Task: estimate the r²SCAN+rVV10 result for TlNbCl6 (#15).
Answer: electron mass (at 3° from [10−1]) 0.97 m_e, electron mass (at 4° from [101]) 2.7 m_e and electron mass (along b) 3.2 m_e

Q: What does r²SCAN+rVV10 give for AgTeF5 (#62)?
A: The electron mass (along a) is 1.0 m_e, the electron mass (along c) is 1.1 m_e and the electron mass (along b) is 1.4 m_e.

Q: What does r²SCAN give for Sr3C3H2 (Cmcm)?
A: The electron mass (along c) is 0.37 m_e, the electron mass (along a) is 0.78 m_e and the electron mass (along b) is 1.2 m_e.

Q: What does r²SCAN give for KPuO2 (#166)?
A: The electron mass (in the ab plane) is 5.8 m_e and the electron mass (along c) is 16 m_e.

Q: What does r²SCAN give for Y5O4(TeO3)2Br3 (#12)?
A: The electron mass (along b) is 0.48 m_e, the electron mass (at 2° from the normal to the ab plane) is 1.4 m_e and the electron mass (at 2° from a) is 21 m_e.

Task: estimate the r²SCAN+U result for Li2MgCrF6 (#1).
Answer: electron mass (at 2° from c) 8.2 m_e and electron mass (at 20° from a) 35 m_e

Task: estimate the r²SCAN result for NaCd2F5 (Cmcm).
Answer: electron mass (along a) 0.54 m_e, electron mass (along c) 0.54 m_e and electron mass (along b) 0.56 m_e

Task: estimate the r²SCAN+rVV10 result for C30H30O4 (P-1).
Answer: electron mass (at 2° from [1−10]) 6.3 m_e

Q: What does r²SCAN give for troilite (FeS) (P-62c)?
A: The electron mass (in the ab plane) is 5.0 m_e and the electron mass (along c) is 28 m_e.

Task: estimate the r²SCAN+U result for Mg30MnSnO32 (#123).
Answer: electron mass (in the ab plane) 0.64 m_e and electron mass (along c) 0.57 m_e

Task: estimate the r²SCAN result for RbHP2O6 (C2/c).
Answer: electron mass (at 13° from the normal to the ab plane) 0.51 m_e, electron mass (along b) 0.55 m_e and electron mass (at 13° from a) 0.58 m_e

Task: estimate the r²SCAN+rVV10 result for C8H11N3O4 (#4).
Answer: electron mass (along b) 1.9 m_e and electron mass (at 11° from the normal to the bc plane) 36 m_e

Task: estimate the r²SCAN+U+rVV10 result for FeSnF6·6H2O (#148).
Answer: electron mass (in the ab plane) 0.75 m_e and electron mass (along c) 0.70 m_e

Q: What does r²SCAN give for Ba8Zr3Sb4O24 (#139)?
A: The electron mass (in the ab plane) is 0.47 m_e and the electron mass (along c) is 1.2 m_e.

Task: estimate the r²SCAN+U result for MnIn2F4 (#139).
Answer: electron mass (in the ab plane) 0.50 m_e and electron mass (along c) 0.65 m_e

Q: What does r²SCAN+rVV10 give for Cs4ZnP2 (#166)?
A: The electron mass (in the ab plane) is 0.36 m_e and the electron mass (along c) is 0.30 m_e.

Task: estimate the r²SCAN+U result for FePdTeO6 (#5).
Answer: electron mass (at 4° from c) 2.0 m_e, electron mass (at 4° from the normal to the bc plane) 3.8 m_e and electron mass (along b) 4.0 m_e

Q: What does r²SCAN+U give for LiWO3 (#12)?
A: The electron mass (along b) is 3.9 m_e, the electron mass (at 6° from a) is 4.0 m_e and the electron mass (at 6° from the normal to the ab plane) is 27 m_e.

Task: estimate the r²SCAN+rVV10 result for Sb5O7I (#14).
Answer: electron mass (at 29° from the normal to the bc plane) 0.87 m_e, electron mass (at 10° from [10−1]) 1.3 m_e and electron mass (along b) 5.6 m_e

Q: What does r²SCAN give for CuO (P42/mmc)?
A: The electron mass (in the ab plane) is 1.4 m_e and the electron mass (along c) is 1.4 m_e.

Task: estimate the r²SCAN+rVV10 result for C16H12N2O5Pb (#15).
Answer: electron mass (at 10° from c) 1.1 m_e and electron mass (at 10° from the normal to the bc plane) 8.0 m_e

Q: What does r²SCAN+rVV10 give for TlInP2S6 (#2)?
A: The electron mass (at 30° from [101]) is 0.67 m_e, the electron mass (at 6° from [10−1]) is 0.71 m_e and the electron mass (at 8° from the normal to the ac plane) is 1.4 m_e.

Task: estimate the r²SCAN+U result for Li2MnGeO4 (Pmn21).
Answer: electron mass (along a) 0.44 m_e, electron mass (along c) 0.45 m_e and electron mass (along b) 0.48 m_e

Q: What does r²SCAN+rVV10 give for C13H11ClO3S (#2)?
A: The electron mass (at 15° from [11−1]) is 5.7 m_e, the electron mass (at 22° from [111]) is 15 m_e and the electron mass (at 14° from [1−10]) is 20 m_e.